Simulation summary

Crystal & Space group & Method & Result \\
\hline
EuMgHF3 & Cmc2_1, No. 36 & r2SCAN & magnetic moment 1.17 Bohr magnetons per atom \\
CsGa3As2Se2 & I-4m2 & r2SCAN+rVV10 & calculated VBM–CBM gap 1.17 eV \\